Ba8InSn2 (Immm) / r²SCAN / formation enthalpy -0.45 eV per atom
Fe6NiIr (#65) / r²SCAN / formation enthalpy -0.10 eV per atom
Ni3Pt12Al (P4/mmm) / r²SCAN / formation enthalpy -0.24 eV per atom
NaCd2F5 (#63) / r²SCAN / formation enthalpy -2.55 eV per atom
BaAu6Ga2Ge2 (#2) / r²SCAN / formation enthalpy -0.25 eV per atom
Ti2Ni2IrPtAl2 (P-4m2) / r²SCAN / formation enthalpy -0.85 eV per atom
FeP4O11 (#14) / r2SCAN+U / formation enthalpy -2.27 eV per atom
NdPdSb (#194) / r²SCAN / formation enthalpy -1.19 eV per atom
Sr2InBiP (P21/m) / r2SCAN+rVV10 / formation enthalpy -0.88 eV per atom
Rb2TlNbCl6 (#87) / r2SCAN+rVV10 / formation enthalpy -1.79 eV per atom
RbTaCl6 (#166) / r2SCAN+rVV10 / formation enthalpy -1.88 eV per atom [experiment: RbTaCl6 (phase not stated): formation enthalpy = -1363.9 kJ/mol, or -1.767 eV/atom (single crystal, 298 K)]
Zr3FeIr2 (#65) / r²SCAN / formation enthalpy -0.65 eV per atom
Ag2(O2)F3 (#2) / r²SCAN / formation enthalpy -0.84 eV per atom
CaNb3S6 (P6322) / r²SCAN / formation enthalpy -1.58 eV per atom
Sr2Pd4In3Ga (#115) / r²SCAN / formation enthalpy -0.68 eV per atom
Sc4PbC2S (#187) / r²SCAN / formation enthalpy -1.15 eV per atom
TaW6Mo (#123) / r²SCAN / formation enthalpy -0.06 eV per atom
NiVSe3 (#40) / r2SCAN+rVV10 / formation enthalpy -0.54 eV per atom
ScNiZn11 (C2/m) / r²SCAN / formation enthalpy -0.21 eV per atom
Fe2Co2Ni3 (#12) / r²SCAN / formation enthalpy -0.05 eV per atom
SrCa2WO6 (#148) / r²SCAN / formation enthalpy -2.96 eV per atom
NaCdIn2 (Cmcm) / r²SCAN / formation enthalpy -0.18 eV per atom
RuPS (P21) / r²SCAN / formation enthalpy -0.73 eV per atom
K4Ce3InS8 (R-3m) / r2SCAN+rVV10 / formation enthalpy -1.86 eV per atom